First-principles data

With HSE03, we obtain for La2AsTe [P4/mmm] an electronic density of states near the Fermi level (within about 0.2 eV) of 0.338 states/eV per atom and an average Fermi velocity of 7.869 10⁵ m/s.